DFT results

Within harmonic transition-state theory on RPBE//rev-vdW-DF2, *SiBrCH3 → *SiCH3 + *Br on C54-TiSi2(111) (Si-terminated) is found to have a decadic logarithm of the forward rate coefficient in s⁻¹ at 200 °C of 9.6, a decadic logarithm of the forward rate coefficient in s⁻¹ at 300 °C of 10.2, a decadic logarithm of the forward rate coefficient in s⁻¹ at 400 °C of 10.6 and a log10 of the reverse rate coefficient in s⁻¹ per surface site at 300 °C, for unit coverages of the reacting species of 10.6.